Simulation summary

| Compound | Space group | System | Functional | Remark | Result |
|---|---|---|---|---|---|
| clean (110) surface of tungsten | - | Si atom (bonded to 4 Cl) of intact adsorbed SiCl4, coverage 0.88 per nm² | RPBE ΔSCF on r2SCAN+rVV10 geometries | its lab check passed, but had no case like this; at best metastable, as a reacted form is lower | BE(Si 2p3/2) relative to the Fermi edge with single-line experimental calibration 102.98 eV |
| Sc/V co-substituted HfO<sub>2</sub> (monoclinic, P21/c) with cation fractions of 6.25% and 6.25%, respectively | - | stress-free, one quasi-random Hf28Sc2V2O64 cell | DFT-LDA | - | tr(ε^S)/3 (static, relative) 20.7; lowest principal static κ at fixed strain 15.3; intermediate principal value of the clamped static dielectric tensor 22.5; highest principal static relative permittivity at constant strain 24.3 |
| GaN(0001), with NH2 on three in four of the top Ga atoms and NH3 on the rest | - | etch step *Ga + *NH2 + HF(g) + HF(g) → *Ga-F + HF(g) + NH3(g) (HF turning NH2 into NH3, with a second HF as the proton's relay), 1.05 nm² cell | rev-vdW-DF2//r2SCAN+rVV10 | not checked against measurements; a barrierless path may exist; a higher saddle may lie on the way; the polar slab has an unscreened field; the saddle covers only a later part of the step | E<sub>TS</sub> − E<sub>IS</sub> 1.47 eV; transition-state energy relative to the separated reactants -0.22 eV |
| Ga<sub>2</sub>O<sub>3</sub> with an amorphous structure | - | Ga atom (bonded to 5 O; 3.53 Å from the defect) at interstitial H (charge -1; as H on metal; nearest metals Ga at 1.7 Å, Ga at 1.9 Å, Ga at 2.8 Å, Ga at 3.2 Å and Ga at 3.3 Å) | r2SCAN meta-GGA | not checked against measurements; a learned potential made the glass; usually not the lowest form at this charge; without the cell's charged background, about 0.2 eV higher per unit of positive charge; with the core hole its sign may differ | initial-state ΔBE(Ga 1s) vs. the Ga mean in the defect-free film -0.03 eV; Ga 1s binding energy shift without final-state effects, relative to the same atom in the absence of the defect -0.11 eV |
| zirconium boride ZrB<sub>2</sub> | P6/mmm, #191 | (10-10) face, AlB2-type structure, 16.5 Å slab, with a stepped cut in a cell of 3.17 × 7.10 Å, for the Zr atom 1.53 Å below the outermost atom | r2SCAN meta-GGA | r2SCAN probably overstates the clean faces' magnetism | Bader charge 1.55 e; minimum Zr-B distance 2.347 Å; local magnetic moment 0.03 μ_B |
| gaseous ZnMe(NHtBu) | - | name: (tert-butylamido)(methyl)zinc | binary-encounter-Bethe (BEB) theory on Hartree-Fock orbitals with an ωB97M-V threshold | this method missed its lab check | maximum total electron-impact ionization cross section 18.8 Å² |
| Ni(CH2CHCH2)Cp adsorbed on Al/Ni-terminated NiAl(110) precovered with 10.7 H per nm² | - | 0.94 nm² cell | rev-vdW-DF2 | - | Bader charge on the adsorbate (net) 0.04 e; Δφ on adsorption -0.71 eV; highest unscaled harmonic adsorbate frequency ω<sub>max</sub> 3151 cm⁻¹ |
| alpha-Al2O3 | R-3c | Hf on Al's site next to Si on Al's site, in its lowest form at each charge | HSE06 hybrid DFT | not checked against measurements | (0/2−) level relative to the valence band maximum 7.40 eV; d(E<sub>T</sub> − E<sub>V</sub>)/dp, 0/-2 level 31 meV/GPa; rate of change with pressure of E<sub>C</sub> − E<sub>T</sub> for the (0/-2) level 21 meV/GPa |
| fluorinated (-111) surface of monoclinic ZrO<sub>2</sub> with 18.0 F atoms per nm² | - | reaction Zr* + 4 F* + 4 SiCl4(g) → Zr vacancy + ZrCl4(g) + 4 SiFCl3(g) at a top Zr atom (originally bonded to 6 F; already out on the surface, 6.4 Å from its lattice site), in a rebuilt form of the surface, 1.33 nm² cell | r2SCAN+rVV10 | this method missed its lab check on which materials etch; the surface has many rebuilt forms, and lower ones may exist; the surface is metastable, as it has a lower form | total reaction energy per atom removed 1.14 eV |
| bare (100) face of diamond, reconstructed 2×1 with symmetric dimers | - | C atom (in C2H5S; bonded to 2 H, C and S) of reacted EtSH (split into C2H5S (on C) and H (on C)), coverage 0.99 per nm² | r2SCAN ΔSCF on r2SCAN+rVV10 geometries | not checked against measurements; other products may be lower | ΔE<sub>B</sub>(C 1s) vs. C bonded to 2 H, C and S in the free CH3CH2SH molecule -1.00 eV; initial-state part of the C 1s shift (relative to C bonded to 2 H, C and S in gaseous EtSH) 0.72 eV; final-state (screening) part of the C 1s shift (relative to C bonded to 2 H, C and S in gaseous EtSH) -1.72 eV |
| interstitial H near the interface of HfO2/SiO2 on Si0.75Ge0.25(001) strained to Si | - | 1.4 Å into the amorphous SiO2 from interface 1, the upper (001) face of Si0.75Ge0.25 against SiO2, bonded to 2 Si at charge +1, bonded to 1 Si at charge -1 | TASK | one site in one model; its rebonding leaves an atom further out short of a bond; the same calculation in HSE06 missed its lab check | 0/-1 trap level above the Si<sub>0.75</sub>Ge<sub>0.25</sub> valence band edge 0.56 eV |
| Al2O3 on Al0.25Ga0.75N(0001) | - | Ga atom (bonded to 3 N at 1.93 to 1.95 Å and 1 O at 1.94 Å; bonded to the added O; 1.6 Å into the Al0.25Ga0.75N from the interface at the N face (000-1) of Al0.25Ga0.75N) at an N dangling bond (backed by two Ga and one Al) with O in place of the N (charge 0; 1.2 Å into the Al0.25Ga0.75N from the interface at the N face (000-1) of Al0.25Ga0.75N) in a stack | HSE06 hybrid DFT | one small model of the interface; the glass has partly ordered | IAO-derived net atomic charge q(Ga) in the ground state 0.92 e |
| a parallel bilayer of MoSi2N4 in AbBcBbA AbBcBbA stacking | - | under a vertical pressure of 2 GPa, sites lettered from the bottom, anions in capitals | optB86b-vdW | not checked against measurements | energy (enthalpy) relative to AbBcBbA BcCaCcB stacking 98.82 meV per unit cell; interlayer spacing d (between the facing atomic planes) 3.251 Å |
| Ir-Al compound IrAl | Pm-3m, #221 | Fe diffusion by exchange with a vacancy, on Al's site, paired with a vacancy of Al | PBEsol on r2SCAN geometries | not checked against measurements; activation energies built on it missed their lab check | barrier to long-range 3D migration 2.81 eV; highest transition-state energy among the impurity hops, referenced to the ground-state impurity–vacancy complex 2.81 eV |
| AlN(0001) with co-adsorbed H on surrounding sites | - | reaction SiH3* + H* → SiH4(g) (recombinative desorption) at two neighbouring top atoms (Al-SiH3 and Al-H), H on three top atoms in four, 1.00 nm² cell | r2SCAN+rVV10 | - | ΔE<sub>ZPE</sub> of the reaction, with the products at infinite separation -0.07 eV |
| antiferrodistortive SrTiO<sub>3</sub> | - | Mo-on-Ti substitution (Mo<sub>Ti</sub>), net spin 1 μB at charge +1 and 2 μB at charge 0 | HISS | depends on the cell's size; may include a distortion of the host itself; from an extrapolated curve; such barriers missed their lab check, and real ones can be far lower | ΔE<sub>b</sub> for hole capture, q = 0 (classical, from potential energy curves along the configuration coordinate) 1.03 eV |